[r²SCAN] amorphous-phase InGaZnO4, O atom (bonded to 2 In and 1 Ga; to 2 In, 1 Ga and 1 Zn without the defect; 2.59 Å from the defect) at an O vacancy (charge 0; the missing O was bonded to 2 In, 1 Ga and 1 Zn; nearest metals In at 2.1 Å, Zn at 2.2 Å, In at 2.3 Å, Ga at 2.4 Å and Zn at 3.3 Å) (remark: not checked against measurements; a learned potential made the glass; with the core hole its sign may differ): initial-state O 1s core-level binding energy shift relative to the O average in the defect-free film = 0.46 eV, initial-state O 1s core-level binding energy shift relative to the same atom in the defect-free structure = 0.15 eV